DFT results

* K<sub>4</sub>Ag<sub>2</sub>AsP in #38: r²SCAN+rVV10 mean Bader basin volume (K) 22.5 Å³, mean Bader basin volume (Ag) 29.5 Å³, mean Bader basin volume (As) 39.6 Å³, mean Bader basin volume (P) 37.1 Å³
* SnS in I4/m, 119Sn Mössbauer spectrum: r²SCAN+rVV10 isomer shift against CaSnO3 or SnO2 (Sn) 3.12 mm/s, quadrupole splitting (Sn) 1.41 mm/s, field gradient Vzz (Sn) -15.8 ×10²¹ V/m², field gradient's asymmetry (Sn) 0.68
* C<sub>15</sub>H<sub>8</sub>F<sub>2</sub>O in #31: HSE06 theoretical least direct gap 3.78 eV, theoretical band gap with spin-orbit coupling 3.61 eV
* LiY<sub>3</sub>S<sub>4</sub> in #221: r2SCAN interband ε2 (3 eV) 0.29, interband ε2 (5 eV) 5.6
* cubic ScNbMo4 in F-43m: r2SCAN volume 17.5 Å³ per atom
* AgBiMo2O8 in I-4: r2SCAN electron effective mass 1.70 electron masses
* KTl<sub>3</sub>In<sub>2</sub>Br<sub>6</sub> in #12: r²SCAN+rVV10 field gradient Vzz (K) 0.12 ×10²¹ V/m², field gradient's asymmetry (K) 0.79, quadrupole coupling size (K) 0.175 MHz, highest NQR line (K) 0.096 MHz, field gradient Vzz (In) -0.27 ×10²¹ V/m², field gradient's asymmetry (In) 0.92
* Rb<sub>2</sub>Y<sub>2</sub>PaS<sub>6</sub> in #12: r²SCAN+rVV10 magnetic moment 0.09 μB per atom